First-principles data

AgBi4Te7 [P-3m1] by r²SCAN+rVV10 → interband contribution to ε2 at 3 eV 24, interband contribution to ε2 at 5 eV 2.5
Ca3 In4 Sn1 [Cmcm, No. 63] by r2SCAN → interband contribution to ε2 at 3 eV 15, interband contribution to ε2 at 5 eV 4.5
YAgAl2 [R-3m] by r2SCAN → interband contribution to ε2 at 0.5 eV 84, interband contribution to ε2 at 0.75 eV 41, interband contribution to ε2 at 1 eV 24, interband contribution to ε2 at 1.25 eV 20, interband contribution to ε2 at 1.5 eV 19, interband contribution to ε2 at 2 eV 19
CuIn3As2Se2 [P-4m2] by r²SCAN+rVV10 → interband contribution to ε2 at 3 eV 7.6, interband contribution to ε2 at 5 eV 13
Ag1 Bi1 Mg2 [P4/mmm, No. 123] by r2SCAN → interband contribution to ε2 at 0.5 eV 39, interband contribution to ε2 at 0.75 eV 28, interband contribution to ε2 at 1 eV 26, interband contribution to ε2 at 1.25 eV 29, interband contribution to ε2 at 1.5 eV 25, interband contribution to ε2 at 2 eV 20
LaAu10Al2 [Fmmm] by r2SCAN → interband contribution to ε2 at 3 eV 7.5, interband contribution to ε2 at 5 eV 6.0
Ca1 In3 Rh2 [Cmcm, No. 63] by r2SCAN → interband contribution to ε2 at 0.5 eV 95, interband contribution to ε2 at 0.75 eV 43, interband contribution to ε2 at 1 eV 21, interband contribution to ε2 at 1.25 eV 15, interband contribution to ε2 at 1.5 eV 11, interband contribution to ε2 at 2 eV 13
La1 Pt2 Zn4 [P42/mnm, No. 136] by r2SCAN → interband contribution to ε2 at 3 eV 13, interband contribution to ε2 at 5 eV 6.1